Computed values

* CaMg3Ti4O12 [No. 6]: MACE-MPA-0 (machine-learned potential) (remark: doubtful: the cell and its end members may not have kept one structure) E_mix (ref. CaTiO3 and MgTiO3, both Pnma) 13.77 meV atom⁻¹